formula  symmetry  functional  remark  magnetic moment per atom [μ_B/atom]
LaIr₄B₄  No. 86  r2SCAN meta-GGA  -  0.00
zinc-blende ZnPo  -  HSE06+D3  -  0.00
Tm₅Pd₂Pb  No. 140  r2SCAN meta-GGA  4f moments left out  0.00
Sm2MgCF4  R-3m  r2SCAN meta-GGA  4f moments left out  0.00
LiIr₂Zn  No. 164  r2SCAN meta-GGA  -  0.00
LiYTe₂  No. 166  r²SCAN+rVV10  -  0.00
La2RhGa  Amm2  r2SCAN meta-GGA  -  0.00
BaSiAs₂  No. 15  r2SCAN meta-GGA  -  0.00